Computed values

| formula | space group | system | theory | remark | result |
|---|---|---|---|---|---|
| glassy Hf2Si2O5N2 | - | reaction Si-N + HCl → Si-Cl + H-N of one molecule with one Si-N bond, single bond of length 1.75 Å chosen for a low saddle-point energy, nearest neighbours 2 O and 2 N for the attacked Si and 3 Si for the leaving N, angles to the bond at the latter 110° and 120° | r2SCAN+rVV10 | barely checked against measurements; a learned potential made the glass; other bonds change too; probably about 0.2 eV too low, to judge by coupled cluster on molecules; the search is unsure in glasses with a metal; includes the molecule's move from another atom, where it may react more easily; the attacked bond doesn't fully break; a higher saddle may lie on the way | transition-state energy above the molecule's lowest state beside the bond 0.50 eV |
| monoclinic zirconium(IV) oxide | #14 | Zr-site Sc adjacent to an O monovacancy (Sc_Zr–V_O), most stable geometry for each charge state | DD-r2SCAN | not checked against measurements | relaxation volume at charge +1, Fermi level at the top of the valence band -1.6 Å³; relaxation volume at charge +1, Fermi level at the bottom of the conduction band -1.3 Å³; dE_f/dε_∥ ((001) biaxial strain, tension positive, charge state +1, E_F = E_VBM) 42 meV/%; rate of change of formation energy with axial tensile strain, stress applied along [100] only, charge +1, electron chemical potential at the valence band maximum 20 meV/% |
| wurtzite-phase Zn0.67Mg0.33O(0001) layer between two rhodium (111) contacts held at the same potential | - | thickness 8 cation planes, cation-ordered alloy (zigzag chains of the less abundant cation), fcc-Rh strained in plane to the ferroelectric, atomically sharp interfaces, monodomain | RPBE on r2SCAN+rVV10 geometries | the same calculation in r2SCAN+rVV10 missed its lab check; a band edge is near the Fermi level in r2SCAN+rVV10, so carriers may spill into the film; includes any change in the interface's bonding | change in electron Schottky barrier height on polarization reversal (P away from minus toward the electrode) -0.56 eV |
| near-interface O interstitial in GeO2/Ge(001) | - | 7.6 Å into the Ge from interface 1, bonded to 2 Ge at charge 0, Fermi level at the VBM of Ge, against O2 molecules | HSE06 | one site in one model; not converged with the cell's size; not checked against measurements | E^f (q = 0) -1.37 eV |
| Ti4 cluster adsorbed on monolayer MoSe2 | - | lowest in energy among the heaped or upright isomers | r2SCAN+rVV10 | - | d_min(Ti-Ti) in the cluster 2.56 Å; shortest distance to a surface Se atom 2.40 Å; overall charge state of the cluster from Bader charge analysis 2.39 e; cluster-projected net spin moment, Hirshfeld scheme 2.1 Bohr magnetons; cluster–support adhesion energy, E_adh (gas-phase cluster fixed in the adsorbed geometry as reference, positive for binding) 5.47 eV |
| gaseous SnF4 | - | name: tin tetrafluoride | binary-encounter-Bethe (BEB) theory on G0W0 levels//ωB97X-D3(BJ) | this method missed its lab check | total electron ionization (EI) cross-section maximum 7.44 Å² |
| α-Al2O3 | R-3c | Ga on Al's site next to a vacancy of O, net spin 0 μB at charge +2 and 1 μB at charge +1, in a metastable form at charge +1 | HSE06 | one charge is never the lowest (negative U); such barriers missed their lab check, and real ones can be far lower | classical electron-capture energy barrier from the crossing of the configuration-coordinate curves, initial charge +2 1.84 eV; ΔE_b for e⁻ capture (Marcus), initial charge state +2 1.61 eV; classical barrier for hole capture at charge state +1 (configuration-coordinate diagram) 0.72 eV; E_b (Marcus), hole capture, q = +1 0.63 eV |
| α-cristobalite SiO2(101) surface with 4.9 single silanol groups per nm² | - | band of the O-C stretch of CH2 bonded to C and O (mixed with the C-C stretch of CH3 bonded to C; one mode per cell) at the reacting site after the step O-H* + SiMe3(OEt) → O-SiMe2(OEt)* + CH4, computational cell 1.6 nm² in area | rev-vdW-DF2 | not checked against measurements; the product may have lower forms | absolute IR intensity A per cell (E-field perpendicular to the surface) 57 km/mol |
| O_i in amorphous Ga2O3 | - | - | DD-PBE0 | a learned potential made the glass; not checked against measurements; it may sooner change its charge at most sites; a lower hop is often missed | standard deviation over sites of the lowest single-hop barrier (charge 0, the O-O bond passes to another pair of O) 0.25 eV |
| a-In-Zn-O (cation ratio In:Zn = 1:5) | - | O atom (bonded to 4 Zn; 2.96 Å from the defect) at an O vacancy with one H 3.5 Å away (charge -1; as H on metal; the missing O was bonded to 1 In and 3 Zn; the metals nearest to the vacant site are In at 1.6 Å, Zn at 1.9 Å, Zn at 2.6 Å, Zn at 2.6 Å and Zn at 3.0 Å) | HSE06 on r2SCAN geometries | such values missed their lab check; a learned potential made the glass; metals trap two of the electrons, and in HSE06 such forms are almost never as stable as charge +1; includes a lasting rearrangement of the glass | ¹⁷O quadrupolar coupling constant C_Q 1.32 MHz |
| β-Si3N4(0001) with 6.0 NH2 and 6.0 NH per nm² | - | one impact of a neutral 25 eV Ar atom, incident along the normal, on a line that passes 1.55 Å from H 0.1 Å above the top and 0.40 Å from H 0.8 Å below the top, slab at 0 K, depths below the host's highest atom, negative above it | r2SCAN molecular dynamics | one trajectory, not a mean | projectile KE after 1.2 fs 25.03 eV; projectile KE after 7.1 fs 24.91 eV; projectile KE after 13 fs 24.25 eV; projectile KE after 19 fs 21.70 eV; projectile KE after 26 fs 13.52 eV; projectile KE after 28.7 fs 9.77 eV |
| H⁺ release from aqueous [Fe(C5H7O2)(H2O)4]⁺ with elimination of H2O to form dissolved [Fe(C5H7O2)(OH)(H2O)2] | - | ligand, in any protonation state: acetylacetonate | r2SCAN-D4/SMD//B3LYP-D4 with no outer waters and a literature proton hydration energy | the same calculation in ωB97M-V/SMD missed its lab check; the method's mean absolute error on like measurements is 4.0 log units | acidity constant pK_a at 25 °C 10.9 |
| gaseous SiMe2I | - | name: iododimethylsilicon | binary-encounter-Bethe (BEB) theory on G0W0 levels//ωB97X-D3(BJ) | not checked against measurements | total cross section for ionization by electron impact at 8 eV 0.0102 Å²; total cross section for ionization by electron impact at 10 eV 0.436 Å²; total cross section for ionization by electron impact at 12 eV 1.68 Å²; total cross section for ionization by electron impact at 15 eV 3.91 Å²; total cross section for ionization by electron impact at 20 eV 7.83 Å²; total cross section for ionization by electron impact at 30 eV 12.6 Å² |
| clean (001) face of HfO2 in the monoclinic phase | - | O atom (bonded to C, and to Hf of the surface) of intact adsorbed CoCp(CO)2, surface coverage 0.95 nm⁻² | HSE06 ΔSCF on r2SCAN+rVV10 geometries | its lab check passed, but had no case like this; the surface is metastable, as it has a lower form; a bond of the surface opens; less sure, as electrons probably drifted into a level that the hole pulls down | binding energy E_b of the oxygen 1s level with respect to the vacuum level of the surface without adsorbates (calibrated to one measured line) 537.08 eV; O 1s chemical shift referenced to the substrate's own O 1s line 1.03 eV |
| hexagonal wurtzite Zn0.67Mg0.33O(0001) slab between the Ni-terminated (001) surfaces of two NiAl electrodes shorted together | - | 8 cation monolayers, ordered supercell with zigzag chains of the less abundant cation, CsCl-type NiAl strained to match the film in-plane, atomically abrupt single-domain model, layers indexed from the P-tail interface | r2SCAN+rVV10 | not checked against measurements | DOS at the Fermi level in cation layer 1 0.014 per eV per cation; DOS at the Fermi level in cation layer 2 0.0028 per eV per cation; DOS at the Fermi level in cation layer 3 0.00088 per eV per cation; DOS at the Fermi level in cation layer 4 0.00047 per eV per cation; DOS at the Fermi level in cation layer 5 0.00043 per eV per cation; DOS at the Fermi level in cation layer 6 0.00097 per eV per cation |
| Si2N2O | Cmc21 | Cr on Si's site, charge 0, spin 1, about C1 symmetry, nucleus: Cr with 1 O at 1.73 Å and 3 N at 1.82 to 1.84 Å, part of the defect and with the most spin | DD-PBE0 on HSE06 geometries | - | site spin magnetisation (Voronoi-cell integration) 1.921 electrons |